## Rb2ThAg2Se4 in C2/m
SevenNet-l3i5 (machine-learned potential) results
bulk modulus B0: 25 GPa

## monoclinic InTeS in P21/c, no. 14
MS-B86bl results
remark: doubtful: it includes the strain energy of another functional's geometry
ΔEf: -0.30 eV/atom

## MnFe3 in P63/mmc
DFT-PBEsol results
remark: doubtful
cell length a: 4.880 Å
lattice parameter c: 3.880 Å

## trigonal In8Se7S in P3m1, no. 156, neutral missing selenium atom (site 7 of 7), 48-atom supercell
HSE06+D3(BJ) results
calculated largest spacing between adjacent energy levels near the Fermi level: 0.939 eV
calculated energy gap between occupied and unoccupied states: 0.939 eV

## monoclinic Co2Hf3Ge4 in C2/m, no. 12
PET-OMat-S (machine-learned potential) results
bulk modulus B0: 142 GPa

## Ga4NP2As in Cm, (010) surface, 9.3 Å film
DFT-r2SCAN results
ionization energy: 5.49 eV

## cubic IrRhIn2(1 1 0) surface in Fm-3m, no. 225, d_slab = 4.5 Å
DFT-PBEsol results
work function φ: 4.70 eV

## LaAg6Al2 in P4/mmm, Ga substituting for Al, 1 in 8
DFT-HSE06 results
substitution energy E_sub: -0.16 eV

## monoclinic Mg2Nb2O7 in C2/m, no. 12
DFT-r2SCAN results
electron effective mass m*: 2.01 m_0

## trigonal barium cuprate(10-10) surface in P3121, no. 152, d_slab = 11.4 Å
DFT-HSE06 results
calculated E_gap: 0.00 eV

## TiMo5Ge2 in P-4m2, neutral Mo vacancy (next to 2 Ti), 32-atom cell, from the pure elements
PET-OMat-S (machine-learned potential) results
ΔEf: 1.69 eV

## Mg2Pd3Sb, (11-20)-cut slab, approximately 9 Å thick, indexed in the ordered unit cell, with Ca on the outermost Mg sites
vdW-DF2 results
work function φ: 3.28 eV

## cubic NbCo4Au in F-43m, no. 216, neutral antisite niobium on the gold sublattice, vs. pure elements, 24 atoms/cell
DFT-HSE06 results
remark: doubtful: it includes the strain energy of another functional's geometry
ΔEf: -1.06 eV

## Ba2PtGa in R3m, (11-20) surface, 6.7 Å film
r2SCAN+D3(BJ)-ATM results
γ_surf: 0.61 J m⁻²

## Ti12AgZn3 in P4/mmm, neutral Zn vacancy (site 2 of 2), 32-atom cell
HISS results
density of electronic states g(E) within roughly 0.4 eV on either side of the Fermi level: 0.883 states/eV per atom

## WMo3Se8 in Imm2, neutral Se vacancy (site 2 of 4), 24-atom cell
r2SCAN+rVV10 results
mean outward NN displacement Δr around the defect: -0.043 Å
maximum host-atom displacement Δr_max: 0.050 Å

## orthorhombic Ba3CaMg in Cmcm, no. 63
DFT-r2SCAN results
volume per atom: 51.7 Å³ per atom

## tetragonal Cs2TcBr4I2(1 0 0) surface in I4/mmm, no. 139, d_slab = 3.9 Å
DFT-PBEsol results
work function φ: 5.26 eV

## rhombohedral Ba3UFeSe6 in R-3c, no. 167, aluminum replacing iron, substituted fraction x = 1/4
DFT-PBEsol results
remark: not the ground state
density of electronic states g(E) within roughly 0.4 eV on either side of the Fermi level: 0.823 states/eV per atom
DOS spin polarization near EF: 49.03 %
total spin magnetic moment of the cell: 17.25 μB
largest local magnetic moment (spin contribution): 2.927 μB

## rhombohedral SrMgAgZn in R3m, no. 160
PET-MAD-S 1.6 (machine-learned potential) results
lowest optical-branch frequency at the BZ center (negative for an imaginary mode): 81.58 cm⁻¹

## HRhS2, P substituting for S (4-fold site) in a sheet, 1 in 16
DFT-HSE06 results
remark: doubtful
calculated largest spacing between adjacent energy levels near the Fermi level: 1.016 eV

## tetragonal Sc3CuAl2(1 0 1) surface in P4/mmm, no. 123, d_slab = 12.3 Å
DFT-r2SCAN results
average nearest-neighbor distance: 2.767 Å
vertical distance between the film's topmost and bottommost nuclei: 11.29 Å
minimum distance between any two atoms: 2.613 Å

## hexagonal YPt2Ni3 in P6/mmm, no. 191, neutral antisite yttrium on the platinum sublattice, 36-atom supercell
DFT-PBEsol results
density of electronic states g(E) within roughly 0.4 eV on either side of the Fermi level: 0.979 states/eV per atom
DOS spin polarization near EF: -10.44 %
largest local magnetic moment (spin contribution): 0.191 μB

## Ba2OTe in P4/nmm, Sb substituting for Te, 25% Sb
DFT (LDA) results
remark: doubtful: the moment doesn't fit the electron count, so bands are partly filled on this k-mesh
total spin magnetic moment of the cell: 0.757 μB
largest local magnetic moment (spin contribution): 0.184 μB